## hexagonal Os1 Pa1 Sn1 [P-62m], element: Sn
PBEsol, harmonic results
PBEsol rms displacement of Sn along one axis at 298 K: 0.068 Å

## cubic Ba2 Hg1 Te1 [Fm-3m]
DFT-PBEsol results
ΔE_f: -1.0 eV/atom